Formula; System; Functional; Remark; O-N bond length [angstrom]; Harmonic frequency of the defect's highest localized mode with the host clamped [cm^-1]; net Bader charge of that oxygen atom [e]; net Bader charge of that nitrogen atom [e]
nitrogen substituting for oxygen in amorphous InGaZnO4 generated with a cooling rate of 3 K/ps; charge +1, as N bonded to an O, with O bonded to In at 2.13 Å, Zn at 2.41 Å, and N bonded to Ga at 1.85 Å, Zn at 2.00 Å, In at 2.12 Å; r²SCAN; a learned potential made the glass; 1.502; 794; -0.83; -0.91